First-principles data

| Compound | Space group | System | Theory | Remark | Result |
|---|---|---|---|---|---|
| TiMg6O8 | Fm-3m, no. 225 | -1.5% strain applied along the [001] axis | DFT (LDA) | - | min. optical phonon freq. at Γ (imag. as negative) 195.9 cm^-1 |
| SnCr3Ge2 | P6/mmm, no. 191 | - | HSE12s | - | min. optical phonon freq. at Γ (imag. as negative) 97.00 cm^-1 |
| Hf3MgC4 | Pm-3m, no. 221 | - | DFT (PBEsol) | - | min. optical phonon freq. at Γ (imag. as negative) 129.0 cm^-1 |
| Al3InS6 | Cm | +1% biaxial strain in the (001) plane | DFT (r2SCAN) | - | min. optical phonon freq. at Γ (imag. as negative) 61.59 cm^-1; mean clamped-ion dielectric constant 4.065; n_avg (long-wavelength limit, mean over directions) 2.016 |
| Ga4P2AsSb | P3m1, no. 156 | - | DFT (PBEsol) | - | min. optical phonon freq. at Γ (imag. as negative) 40.29 cm^-1 |
| Sc2SiS | R-3m, no. 166 | - | DFT (r2SCAN) | - | min. optical phonon freq. at Γ (imag. as negative) 186.9 cm^-1 |
| Ba2LaBiO6 | C2/m | -1.5% uniaxial strain along [010] | hybrid DFT (HSE06) | - | min. optical phonon freq. at Γ (imag. as negative) 46.38 cm^-1 |
| Co2Ca2BSi | Immm, no. 71 | under biaxial strain of -3% in the (100) plane, other dimensions fixed | hybrid DFT (HSE06) | - | min. optical phonon freq. at Γ (imag. as negative) 109.6 cm^-1 |
| Cr4NbHf | F-43m, no. 216 | under biaxial strain of +3% in the (110) plane, other dimensions fixed | MACE-MPA-0 (machine-learned potential) | - | min. optical phonon freq. at Γ (imag. as negative) 127.8 cm^-1 |
| GdSrO4 | Cm, no. 8 | - | hybrid DFT (HSE06) | doubtful: the cells may be in different spin or electronic states, so their differences needn't come from the stated change | min. optical phonon freq. at Γ (imag. as negative) 95.85 cm^-1 |
| GaIn2Zr | I4/mmm, no. 139 | - | HSEsol | - | min. optical phonon freq. at Γ (imag. as negative) 92.38 cm^-1 |
| Na2GeBr2Cl2 | Cmmm, no. 65 | +1% strain applied along the [010] axis | DFT (PBEsol) | - | min. optical phonon freq. at Γ (imag. as negative) 40.26 cm^-1; mean clamped-ion dielectric constant 3.656; n_avg (long-wavelength limit, mean over directions) 1.912 |
| ZnInAlSe3Te | P1 | - | PET-OMAD-S (machine-learned potential) | - | min. optical phonon freq. at Γ (imag. as negative) 65.69 cm^-1 |
| Al2Ga2P3Sb | C2, no. 5 | at 1.5 GPa | GFN1-xTB (tight binding) | - | min. optical phonon freq. at Γ (imag. as negative) 67.87 cm^-1 |
| Hf6NiGa2 | P-62m | - | PET-OMat-S (machine-learned potential) | - | min. optical phonon freq. at Γ (imag. as negative) 65.85 cm^-1 |
| Al4CuMg | C2/m, no. 12 | - | MACE-MPA-0 (machine-learned potential) | - | min. optical phonon freq. at Γ (imag. as negative) 48.53 cm^-1 |
| Ga2AlInP4 | Amm2, no. 38 | - | DFT (PBEsol) | - | min. optical phonon freq. at Γ (imag. as negative) 60.87 cm^-1 |
| SnSi5 | Imm2, no. 44 | - | GFN1-xTB (tight binding) | - | min. optical phonon freq. at Γ (imag. as negative) 73.41 cm^-1 |
| VHfGe2 | Imm2, no. 44 | - | PET-OMat-S (machine-learned potential) | - | min. optical phonon freq. at Γ (imag. as negative) 83.02 cm^-1 |
| Au3Fe | I4/mmm, no. 139 | - | DFT (r2SCAN) | - | min. optical phonon freq. at Γ (imag. as negative) 74.50 cm^-1 |
| LiMoOsGa | F-43m | on the lattice of LiMoOsAl | hybrid DFT (HSE06) | - | min. optical phonon freq. at Γ (imag. as negative) 172.6 cm^-1 |
| Sc2SSe2 | Immm, no. 71 | - | PET-MAD-S 1.6+D3(BJ) (machine-learned potential) | - | min. optical phonon freq. at Γ (imag. as negative) 110.3 cm^-1; lattice thermal conductivity at 300 K, averaged over x, y and z 9.615 W/(m·K); lattice thermal conductivity (κxx + κyy + κzz)/3 at 300 K with one isotope per element 9.795 W/(m·K) |
| Al2Te5 | Cmc21, no. 36 | - | r2SCAN+D3(BJ) | - | min. optical phonon freq. at Γ (imag. as negative) 17.71 cm^-1 |
| GaAl3P2Sb2 | P-4m2 | -1% uniaxial strain along [001] | DFT (PBEsol) | - | min. optical phonon freq. at Γ (imag. as negative) 49.43 cm^-1 |